Task: estimate the DFT (r2SCAN) result for FeRh3 (P6_3/mmc, no. 194).
Answer: formation energy -0.10 eV/atom

Q: What does DFT (r2SCAN) give for Sc5AsS4 (Immm, no. 71)?
A: The phonon-limited resistivity at 300 K along the best direction in r2SCAN, with any correction for spin-orbit coupling is 31.53 μΩ cm.

Task: estimate the hybrid DFT (HSE06) result for Rh2WO6 (P42/mnm).
Answer: net magnetic moment 0.00 μB/atom

Task: estimate the DFT (r2SCAN) result for a (103)-oriented CaCo2As2 surface (I4/mmm, no. 139).
Answer: work function 4.03 eV

Task: estimate the DFT (r2SCAN) result for Ba2B4Se13 (P2_1/c, no. 14).
Answer: density 4.61 g/cm³, energy above competing phases -9 meV/atom and cohesive energy 3.92 eV/atom

Task: estimate the DFT (r2SCAN) result for cubic spinel ZnIn2S4.
Answer: formation energy -0.83 eV/atom

Task: estimate the r2SCAN with independent particles and HSE06's gap, at long wavelengths result for LiNbO3-type ZnSnO3 (R3c).
Answer: long-wave birefringence by independent particles 0.034 and long-wave refractive index by independent particles 1.97

Q: What does DFT (r2SCAN) give for Ca6HfO8 (Fm-3m, no. 225)?
A: The lattice thermal conductivity along a at 300 K by the Boltzmann equation in r2SCAN is 7.56 W/(m K), the lattice thermal conductivity along b at 300 K by the Boltzmann equation in r2SCAN is 7.56 W/(m K), the lattice thermal conductivity along c at 300 K by the Boltzmann equation in r2SCAN is 7.56 W/(m K), the free path beyond which half of the heat is carried at 300 K by the Boltzmann equation in r2SCAN is 52.5 nm, the mean lattice thermal conductivity with one isotope of each element at 300 K by the Boltzmann equation in r2SCAN is 7.62 W/(m K) and the share of the heat-carrying phonons' scattering that is by four-phonon collisions at 300 K by the Boltzmann equation in r2SCAN is 3.8 %.